We ran DFT-r2SCAN on Ba4Ag3Al in Pmm2 and found that its volume-normalised absorption cross-section of a small spherical particle in water over 400–700 nm is 36 μm²/μm³ and its volume-normalised absorption cross-section of a small spherical particle in water over 700–1350 nm is 7.9 μm²/μm³.
We ran DFT-r2SCAN on Hf3Zr3GeSb2 in No. 189 and found that its volume-normalised absorption cross-section of a small spherical particle in water over 400–700 nm is 17 μm²/μm³ and its volume-normalised absorption cross-section of a small spherical particle in water over 700–1350 nm is 3.4 μm²/μm³.
When La6Ge2SiSe3 in No. 12 is calculated with r2SCAN+rVV10, the volume-normalised absorption cross-section of a small spherical particle in water over 400–700 nm is 14 μm²/μm³ and the volume-normalised absorption cross-section of a small spherical particle in water over 700–1350 nm is 7.5 μm²/μm³.
When LaMg4Pt in No. 51 is calculated with DFT-r2SCAN, the volume-normalised absorption cross-section of a small spherical particle in water over 400–700 nm is 24 μm²/μm³ and the volume-normalised absorption cross-section of a small spherical particle in water over 700–1350 nm is 4.7 μm²/μm³.
When Ba3Ge2Bi3 in No. 12 is calculated with r2SCAN+rVV10, the volume-normalised absorption cross-section of a small spherical particle in water over 400–700 nm is 17 μm²/μm³ and the volume-normalised absorption cross-section of a small spherical particle in water over 700–1350 nm is 8.8 μm²/μm³.
We ran DFT-r2SCAN on CuAg3Au4 in No. 139 and found that its volume-normalised absorption cross-section of a small spherical particle in water over 400–700 nm is 33 μm²/μm³ and its volume-normalised absorption cross-section of a small spherical particle in water over 700–1350 nm is 0.92 μm²/μm³.
We ran DFT-r2SCAN on Ti3NbN in No. 221 and found that its volume-normalised absorption cross-section of a small spherical particle in water over 400–700 nm is 12 μm²/μm³ and its volume-normalised absorption cross-section of a small spherical particle in water over 700–1350 nm is 4.1 μm²/μm³.
When La2WMoC3 in Cm is calculated with DFT-r2SCAN, the volume-normalised absorption cross-section of a small spherical particle in water over 400–700 nm is 17 μm²/μm³ and the volume-normalised absorption cross-section of a small spherical particle in water over 700–1350 nm is 5.6 μm²/μm³.
When Pd15CuBi4 in No. 123 is calculated with DFT-r2SCAN, the volume-normalised absorption cross-section of a small spherical particle in water over 400–700 nm is 12 μm²/μm³ and the volume-normalised absorption cross-section of a small spherical particle in water over 700–1350 nm is 3.4 μm²/μm³.
When TiNi3Pt4 in No. 139 is calculated with DFT-r2SCAN, the volume-normalised absorption cross-section of a small spherical particle in water over 400–700 nm is 9.6 μm²/μm³ and the volume-normalised absorption cross-section of a small spherical particle in water over 700–1350 nm is 3.3 μm²/μm³.
We ran DFT-r2SCAN on LuIrSn in No. 189 and found that its volume-normalised absorption cross-section of a small spherical particle in water over 400–700 nm is 11 μm²/μm³ and its volume-normalised absorption cross-section of a small spherical particle in water over 700–1350 nm is 8.0 μm²/μm³.
We ran DFT-r2SCAN on Sr2Ag4In5 in No. 71 and found that its volume-normalised absorption cross-section of a small spherical particle in water over 400–700 nm is 17 μm²/μm³ and its volume-normalised absorption cross-section of a small spherical particle in water over 700–1350 nm is 4.1 μm²/μm³.
When Sc4PSe3 in Cmmm is calculated with DFT-r2SCAN, the volume-normalised absorption cross-section of a small spherical particle in water over 400–700 nm is 19 μm²/μm³ and the volume-normalised absorption cross-section of a small spherical particle in water over 700–1350 nm is 16 μm²/μm³.
We ran r2SCAN+rVV10 on La2AsS in No. 166 and found that its volume-normalised absorption cross-section of a small spherical particle in water over 400–700 nm is 9.6 μm²/μm³ and its volume-normalised absorption cross-section of a small spherical particle in water over 700–1350 nm is 23 μm²/μm³.
We ran r2SCAN+rVV10 on SrAgSb in No. 189 and found that its volume-normalised absorption cross-section of a small spherical particle in water over 400–700 nm is 8.9 μm²/μm³ and its volume-normalised absorption cross-section of a small spherical particle in water over 700–1350 nm is 1.4 μm²/μm³.
When CeAu2Cd in No. 225 is calculated with DFT-r2SCAN, the volume-normalised absorption cross-section of a small spherical particle in water over 400–700 nm is 26 μm²/μm³ and the volume-normalised absorption cross-section of a small spherical particle in water over 700–1350 nm is 5.3 μm²/μm³.